According to HSE06, a nearest-neighbor Y_{Zr}–Y_{Zr} pair in ZrSiO₄ [I4₁/amd] has a (0/−1) CTL above the VBM of 0.51 eV, a (0/−1) CTL below the CBM of 5.95 eV, a (−1/−2) CTL above the VBM of 0.75 eV and a (−1/−2) CTL below the CBM of 5.70 eV.